Calculated properties

ordered In0.5Ga0.5Se, ultrathin sheet by PBE+D3(BJ)+SOC (remark: doubtful) → electron affinity χ 4.26 eV
Ag2CoSn (space group Pm) by PET-OMat-S (machine-learned potential) → enthalpy of formation 0.18 eV atom⁻¹